First-principles data

Task: estimate the PBEsol result for the band of the symmetric C-H stretch of CH2 bonded to C and Zn (one mode per cell) at the reacting site after the step Hf-O-H* + ZnEt2 → Hf-O-ZnEt* + C2H6 (earlier: HfCl4 binds at O-H and loses Cl as HCl, then H2O replaces the grafted group's Cl with OH, releasing HCl (three times)) on α-cristobalite SiO2(101) with 4.9 single silanols per nm² (1.6 nm² cell) (remark: such values missed their lab check in r2SCAN+rVV10; another conformer than in r2SCAN+rVV10; the product may have lower forms).
Answer: harmonic frequency 2951 cm^-1